First-principles data

MgHgS2 (space group C2/m)
functional: MACE-MPA-0 (machine-learned potential)
shear modulus (Hill average): 14.46 GPa
Young's modulus (Hill average): 38.04 GPa
Poisson's ratio (Hill average): 0.316
longitudinal speed of sound in a polycrystal: 3.182 km/s
transverse speed of sound in a polycrystal: 1.652 km/s
elastic Debye temperature: 194.6 K

Rb2HgZnF6 (space group Fm-3m)
functional: DFT-PBEsol
shear modulus (Hill average): 22.65 GPa
Young's modulus (Hill average): 61.17 GPa
elastic constant C11: 112.3 GPa
elastic constant C12: 46.16 GPa
elastic constant C44: 17.51 GPa

GaAl3AsSb3 (space group Pmm2, #25)
functional: PET-MAD-S 1.6 (machine-learned potential)
shear modulus (Hill average): 30.28 GPa
Young's modulus (Hill average): 75.89 GPa
highest zone-centre vibration of the computed cell: 344.6 cm⁻¹
energy of mixing from Ga4AsSb3 and Al4AsSb3 in the Pmm2 structure: 12.18 meV/atom
Poisson's ratio (Hill average): 0.253
Vickers hardness (empirical estimate): 4.573 GPa

BaTaNbF6 (barium tantalum niobium fluoride) (space group P312, #149)
functional: DFT-PBEsol
shear modulus (Hill average): 40.41 GPa
Young's modulus (Hill average): 106.2 GPa
highest zone-centre vibration of the computed cell: 504.1 cm⁻¹
energy of mixing from BaTa2F6 and BaNb2F6 in the P-31m structure: -2.173 meV/atom
Poisson's ratio (Hill average): 0.315
longitudinal speed of sound in a polycrystal: 4.775 km/s

GaIn4P3As2 (space group R3m, #160)
functional: GFN1-xTB (tight binding)
shear modulus (Hill average): 21.26 GPa
Young's modulus (Hill average): 57.31 GPa
elastic constant C11: 90.81 GPa
elastic constant C12: 48.55 GPa
elastic constant C13: 43.89 GPa
elastic constant C33: 111.6 GPa

CdAlSbS (space group R3m)
functional: MACE-MPA-0+D3(BJ) (machine-learned potential)
shear modulus (Hill average): 16.33 GPa
Young's modulus (Hill average): 44.45 GPa
elastic constant C11: 72.68 GPa
elastic constant C12: 40.02 GPa
elastic constant C13: 38.48 GPa
elastic constant C33: 105.3 GPa

Zr-V-Ir compound Zr2V3Ir (space group R-3m, #166)
functional: MACE-MPA-0 (machine-learned potential)
shear modulus (Hill average): 54.22 GPa
Young's modulus (Hill average): 146.9 GPa
elastic constant C11: 228.3 GPa
elastic constant C12: 136.5 GPa
elastic constant C13: 129.0 GPa
elastic constant C33: 277.9 GPa

TiPtS4 (space group P-3m1)
functional: rVV10
shear modulus (Hill average): 29.00 GPa
Young's modulus (Hill average): 71.95 GPa
elastic constant C11: 152.6 GPa
elastic constant C12: 42.98 GPa
elastic constant C13: 20.63 GPa
elastic constant C33: 39.10 GPa

CsLiI2 (space group P4/nmm)
functional: PET-MAD-S 1.6 (machine-learned potential)
shear modulus (Hill average): 5.58 GPa
Young's modulus (Hill average): 14.40 GPa
elastic constant C11: 19.79 GPa
elastic constant C12: 15.88 GPa
elastic constant C13: 2.28 GPa
elastic constant C33: 24.03 GPa

Gd3GaO (space group Pm-3m)
functional: MACE-MPA-0 (machine-learned potential)
remark: not the ground state
shear modulus (Hill average): 41.89 GPa
Young's modulus (Hill average): 108.5 GPa
elastic constant C11: 154.5 GPa
elastic constant C12: 55.23 GPa
elastic constant C44: 37.39 GPa
Poisson's ratio (Hill average): 0.295

CuBrCl (space group P2_1/m, #11)
functional: HSE06+D3(BJ)
remark: doubtful
shear modulus (Hill average): 12.04 GPa
Young's modulus (Hill average): 30.50 GPa
largest spin moment on one atom: 0.599 μB
Poisson's ratio (Hill average): 0.267

Sr2OBrI (space group C2/m, #12)
functional: DFT-PBEsol
shear modulus (Hill average): 6.17 GPa
Young's modulus (Hill average): 16.81 GPa
Poisson's ratio (Hill average): 0.361
longitudinal speed of sound in a polycrystal: 2.624 km/s
transverse speed of sound in a polycrystal: 1.224 km/s

RbNaAsH (space group P3m1)
functional: PET-OMat-S (machine-learned potential)
shear modulus (Hill average): 7.69 GPa
Young's modulus (Hill average): 19.39 GPa
elastic constant C11: 33.57 GPa
elastic constant C12: 12.78 GPa
elastic constant C13: 5.17 GPa
elastic constant C33: 17.57 GPa

SnGe3S2Se2 (space group R3m, #160)
functional: DFT-PBEsol
shear modulus (Hill average): 31.55 GPa
Young's modulus (Hill average): 77.95 GPa
elastic constant C11: 111.1 GPa
elastic constant C12: 25.33 GPa
elastic constant C13: 32.67 GPa
elastic constant C33: 56.88 GPa

Hg2CdSe2Te (space group Cmc2_1, #36)
functional: DFT-PBEsol
shear modulus (Hill average): 13.61 GPa
Young's modulus (Hill average): 37.26 GPa
Poisson's ratio (Hill average): 0.369
longitudinal speed of sound in a polycrystal: 3.004 km/s
transverse speed of sound in a polycrystal: 1.369 km/s
elastic Debye temperature: 147.1 K

V2Nb2CN3 (space group Amm2)
functional: MACE-MPA-0 (machine-learned potential)
shear modulus (Hill average): 119.8 GPa
Young's modulus (Hill average): 320.3 GPa
Poisson's ratio (Hill average): 0.336
longitudinal speed of sound in a polycrystal: 8.301 km/s
transverse speed of sound in a polycrystal: 4.125 km/s
elastic Debye temperature: 638.2 K

ZrSi (zirconium silicide) (space group Fm-3m, #225)
functional: PET-OMAD-S (machine-learned potential)
shear modulus (Hill average): 41.15 GPa
Young's modulus (Hill average): 110.5 GPa
energy relative to the Cmcm structure: 286.6 meV/atom
Poisson's ratio (Hill average): 0.343
longitudinal speed of sound in a polycrystal: 5.751 km/s
transverse speed of sound in a polycrystal: 2.809 km/s

K2Li2ThO4 (space group C2/m)
functional: DFT-PBEsol
shear modulus (Hill average): 23.34 GPa
Young's modulus (Hill average): 60.40 GPa
Poisson's ratio (Hill average): 0.294
longitudinal speed of sound in a polycrystal: 4.208 km/s
transverse speed of sound in a polycrystal: 2.274 km/s

Mg-Zn-Al compound MgZnAl (space group Cmcm, #63)
functional: PET-OMAD-S (machine-learned potential)
shear modulus (Hill average): 23.86 GPa
Young's modulus (Hill average): 62.97 GPa
Poisson's ratio (Hill average): 0.320
longitudinal speed of sound in a polycrystal: 4.966 km/s
transverse speed of sound in a polycrystal: 2.556 km/s
elastic Debye temperature: 327.1 K

LuAuTe2 (lutetium gold telluride) (space group R-3m, #166)
functional: PET-OMat-S (machine-learned potential)
shear modulus (Hill average): 7.96 GPa
Young's modulus (Hill average): 22.29 GPa
elastic constant C11: 39.66 GPa
elastic constant C12: 19.98 GPa
elastic constant C13: 36.68 GPa
elastic constant C33: 140.1 GPa

Y-Cu-Ga compound Y2CuGa (space group Fm-3m, #225)
functional: PET-OMAD-S (machine-learned potential)
shear modulus (Hill average): 32.99 GPa
Young's modulus (Hill average): 84.91 GPa
elastic constant C11: 98.12 GPa
elastic constant C12: 50.59 GPa
elastic constant C44: 41.09 GPa
Poisson's ratio (Hill average): 0.287

La-Pd-Cu compound LaPdCu4 (space group Cmmm, #65)
functional: MACE-MPA-0 (machine-learned potential)
shear modulus (Hill average): 40.61 GPa
Young's modulus (Hill average): 107.2 GPa
Poisson's ratio (Hill average): 0.320
longitudinal speed of sound in a polycrystal: 4.277 km/s
transverse speed of sound in a polycrystal: 2.200 km/s
elastic Debye temperature: 288.2 K

Lu2AuCuGe2 (lutetium gold copper germanide) (space group P3m1, #156)
functional: PET-OMAD-S (machine-learned potential)
shear modulus (Hill average): 51.25 GPa
Young's modulus (Hill average): 131.4 GPa
elastic constant C11: 178.0 GPa
elastic constant C12: 95.31 GPa
elastic constant C13: 55.88 GPa
elastic constant C33: 146.5 GPa

Ti-W compound Ti2W5 (space group R-3m, #166)
functional: PET-MAD-S 1.6 (machine-learned potential)
shear modulus (Hill average): 87.87 GPa
Young's modulus (Hill average): 230.7 GPa
elastic constant C11: 328.6 GPa
elastic constant C12: 151.7 GPa
elastic constant C13: 139.0 GPa
elastic constant C33: 329.4 GPa